[r²SCAN] orthorhombic rubidium copper vanadium sulfide (Rb2CuVS4) (Fddd), (0 1 0) surface plane, 6.6 Å thick film: surface energy per unit area = 0.26 J m⁻²
[TM] tetragonal Zr4Ag intermetallic (I4/m), (1 1 0) surface plane, 15.1 Å thick film: DOS near EF (about ±0.2 eV) = 1.265 states/eV per atom
[PBEsol] rhombohedral ordered Ga0.875Al0.125As0.875Sb0.125 (R3m), neutral vacancy on the Ga sublattice (VGa) (site 2 of 7), relative to the pure elements, supercell of 48 atoms: formation enthalpy = 1.25 eV
[optB88-vdW] trigonal IrCo5Ni4 intermetallic (P3m1): DOS near EF (about ±0.4 eV) = 1.254 states/eV per atom, spin polarization near the Fermi level = -49.86 %, largest local magnetic moment (spin contribution) = 1.657 μB
[HSE06] trigonal Nb6FeSn2 intermetallic (P31m), As replacing Sn (AsSn), 1 of 6 replaced: substitution energy E_sub = -1.66 eV
[B3PW91] monoclinic cesium sodium zinc sulfide (CsNaZnS2) (C2/c): computed bandgap = 3.90 eV
[HSE06] hexagonal Ba5Ga5Sn intermetallic (P-6m2), Hg replacing Ga (HgGa) (3-fold site), 1 of 20 replaced (remark: doubtful: it includes the strain energy of another functional's geometry): substitution energy E_sub = 0.06 eV
[r²SCAN] GeSi4 (I41/amd), (101) surface, 11.5 Å film, hydrogen-capped: EA = 3.56 eV
[HSE06] (0 1 0)-oriented double perovskite Sr2CeIrO6 surface, 11.7 Å thick film: total magnetic moment per atom = 0.10 Bohr magnetons per atom
[TM] orthorhombic V2W3Sn intermetallic (Cmmm) (remark: doubtful: it includes the strain energy of another functional's geometry): enthalpy of mixing ΔH_mix from the Cmmm end members V5Sn and W5Sn = 29.09 meV/atom
[HSE06+D3(BJ)] SrBi2O4 (C2/m), As substituting for O (site 3 of 4), 1 in 16 (remark: doubtful: it includes the strain energy of another functional's geometry): substitution energy E_sub = 4.93 eV
[PET-OMat-S (machine-learned potential)] Ag2PbMnCl6 (R-3): Voigt–Reuss–Hill shear modulus = 5.39 GPa, Hill Young's modulus EH = 15.28 GPa, single-crystal elastic constant C11 = 47.14 GPa, single-crystal elastic constant C12 = 28.20 GPa, single-crystal elastic constant C13 = 24.72 GPa, single-crystal elastic constant C33 = 33.49 GPa